First-principles data

[hybrid DFT (HSE06)] CoNi4 (I4/m), (001) surface, 3.5 Å film (remark: doubtful: the cells may be in different spin or electronic states, so their differences needn't come from the stated change): E_vac − EF = 4.4 eV
[DFT (r2SCAN)] rhombohedral intermetallic Pt₂Cu₄Al₉ (R3): length of lattice vector a = 7.226 angstrom, cell length c = 15.04 angstrom
[DFT (LDA)] hexagonal intermetallic Y₃Rh₂NiIn₃ (P6̄2m), (101̄0) face, 6.4 Å film (remark: doubtful: it includes the strain energy of another functional's geometry): specific surface energy = 1.7 J m-2
[DFT (r2SCAN)] cubic intermetallic MgZrPtAg (F4̄3m), substitutional Ti on the Zr site (Ti_Zr), 1 in 8: ΔE_sub = 0.4 eV
[r²SCAN+D3(BJ)] tetragonal intermetallic PdIn₂ (I4/mcm) (remark: doubtful): mean density of states in a window of roughly ±0.2 eV centred on EF = 0.349 states/eV per atom
[DFT (PBEsol)] tetragonal intermetallic HfZrAg (I4mm), (100) face, 8.0 Å film: specific surface energy = 2.0 J m-2
[DFT (PBEsol)] monoclinic ZnLi₂GeS₄ (C2): length of lattice vector a = 7.860 angstrom, b lattice parameter = 10.18 angstrom, cell length c = 5.558 angstrom, density = 2.958 g cm⁻³, average nearest-neighbor distance = 2.285 angstrom, average bond length from Ge to its 4 closest atoms = 2.226 angstrom; vs measured: ZnLi2GeS4 (α, orthorhombic): density 2.922 g/cm³ (calculated from X-ray cell)
[DFT (PBEsol)] Ni₅Ge (nickel germanide), (100) thin film, about 11 Å thick, with Co for the outermost Ni: E_vac − EF = 4.5 eV
[MS-B86bl] rhombohedral intermetallic La₆Ir₂PtNi (R3), substitutional Au on the Pt site (Au_Pt), 1 in 4: mean density of states in a window of roughly ±0.4 eV centred on EF = 0.786 states/eV per atom
[r²SCAN+D3(BJ)] Hf2SeTe3 (P-3m1): compression modulus = 27 GPa
[hybrid DFT (HSE06)] σ-Ni₂P₂O₇, neutral Ni vacancy (V_Ni), 44-atom cell (remark: not the ground state; doubtful): theoretical largest energy gap near the Fermi level = 1.516 eV
[HSE03] tetragonal intermetallic MgYSc₄ (P4/mmm), (101) face, 9.6 Å film: theoretical E_gap = 0.0 eV
[r²SCAN+D4] ZnB2C8N8 (P-3m1), sheet, 2 layers: theoretical E_gap = 5.4 eV
[DFT (PBEsol)] monoclinic NbSeBr₃ (P2/c), neutral Nb interstitial (Nbᵢ), 40-atom cell: M_tot per cell = 0.965 μB, largest on-site spin moment = 0.944 μB
[r²SCAN+rVV10] tetragonal intermetallic Pt₂CuAl (P4/mmm), substitutional Cd on the Al site (Cd_Al), 1 in 8: ΔE_sub = 1.8 eV
[optB88-vdW] orthorhombic CuAl₂O₄ (copper aluminum oxide) (Fddd): mean density of states in a window of roughly ±0.4 eV centred on EF = 0.499 states/eV per atom, spin polarization around the Fermi energy = -64.19 %, largest on-site spin moment = 0.619 μB
[HISS] monoclinic MgAgCl₃ (magnesium silver chloride) (P2₁/m), (110) face, 13.1 Å film: electron affinity χ = 3.3 eV
[optB88-vdW] monoclinic CuSn₂Sb₃ (copper tin antimonide) (Cc), substitutional Ge on the Sn site (Ge_Sn) (site 2 of 2), 1 in 12: mean density of states in a window of roughly ±0.4 eV centred on EF = 0.201 states/eV per atom
[DFT (PBEsol)] monoclinic Mg₂HgSe₃ (magnesium mercury selenide) (Cc): theoretical E_gap = 1.2 eV
[DFT (r2SCAN)] tetragonal intermetallic ScZr₅Ru₄ (P4/mmm), substitutional Ta on the Zr site (Ta_Zr) (site 3 of 3), 1 in 20: length of lattice vector a = 3.261 angstrom, cell length c = 17.30 angstrom, average distance from the dopant site to its 8 nearest neighbors = 2.772 angstrom, relative change in volume per atom = -0.518 %
[SOGGA] tetragonal intermetallic Mg₂ScZn (I4/mmm), (100) face, 4.5 Å film (remark: doubtful: it includes the strain energy of another functional's geometry): specific surface energy = 1.2 J m-2
[DFT (PBEsol)] rhombohedral BiIn₄Sb₃S₈ (R3̄m): mean density of states in a window of roughly ±0.4 eV centred on EF = 0.167 states/eV per atom
[DFT (r2SCAN)] Pd2Au6Al (C2/m), (110) surface, 11.6 Å film: E_vac − EF = 4.8 eV
[DFT (r2SCAN)] epsilon-InSe, substitutional Ta on the Se site (Ta_Se) (site 2 of 2), 1 in 16 (remark: doubtful: the moment doesn't fit the electron count, so bands are partly filled on this k-mesh): M_tot per cell = 0.683 μB, largest on-site spin moment = 0.271 μB
[DFT (r2SCAN)] monoclinic intermetallic Rh₅Cu (C2/m), (010) face, 7.5 Å film: E_vac − EF = 5.1 eV
[DFT (PBEsol)] Y2Rh2In (Immm), (010) surface, 5.8 Å film: mean density of states in a window of roughly ±0.2 eV centred on EF = 0.765 states/eV per atom
[DFT (r2SCAN)] Ba2BiTaO6 (C2/m), Al substituting for Bi, 1 in 4: length of lattice vector a = 10.45 angstrom, b lattice parameter = 6.039 angstrom, cell length c = 6.107 angstrom, average distance from the dopant site to its 6 nearest neighbors = 2.137 angstrom, relative change in volume per atom = -2.159 %
[DFT (r2SCAN)] orthorhombic Ga₂AlSb₃ (gallium aluminum antimonide) (Cmc2₁), substitutional P on the Sb site (P_Sb) (next to 2 Al and 2 Ga), 1 in 24: theoretical largest energy gap near the Fermi level = 0.709 eV, theoretical energy of the lowest unoccupied state relative to the highest occupied state = 0.709 eV
[hybrid DFT (HSE06)] tetragonal BaSrTe₂ (barium strontium telluride) (P4/mmm): volume = 41 A^3/atom
[DFT (PBEsol)] cubic Mn₂FeAs (manganese iron arsenide) (F4̄3m), (110) face, 4.0 Å film: average nearest-neighbor distance = 2.474 angstrom, extent of the slab's atomic coordinates along the surface normal = 2.988 angstrom, min. internuclear distance = 2.440 angstrom
[DFT (r2SCAN)] Ga₄Te₂SeS, neutral Ga vacancy (V_Ga) (site 7 of 8) in a sheet, 32-atom cell, from the pure elements: defect formation energy = 2.8 eV
[hybrid DFT (HSE06)] tetragonal intermetallic MnAgAl₂ (P4/mmm), (110) face, 5.9 Å film (remark: doubtful): mean density of states in a window of roughly ±0.2 eV centred on EF = 0.378 states/eV per atom, spin polarization around the Fermi energy = -41.02 %